Simulation summary

r²SCAN run on sodium metaantimonate [Cmcm, orthorhombic] finished: ρ = 5.44 g/cm³, energy above the convex hull of competing phases = 52 meV atom⁻¹, cohesive energy per atom = 4.17 eV atom⁻¹ [observed: NaSbO3 (brizziite, R-3): density = 4.82 g/cm³ (specific gravity)]
r²SCAN run on NbMo3Fe4Si3P [Pm, monoclinic] finished: ρ = 7.64 g/cm³, cohesive energy per atom = 5.35 eV atom⁻¹, DOS(E_F) = 0.752 per eV per atom